Simulation summary

PBE+D3(BJ) gives BiAgCs2IBr5 [I4mm, No. 107] an electron band mass of 0.27 m_e.